With PBEsol, we obtain for Zr3Ge (#221) (same cell size and shape as Ti3Ge) a calculated band-gap energy of 0.00 eV. Experiment gives unstrained Zr3Ge (tP32 (Ti3P), P42/n) a band gap of 0 eV (a metal, no gap). With PBEsol, we obtain for MgCdHg2Se4 (#8) an enthalpy of formation of -0.54 eV per atom.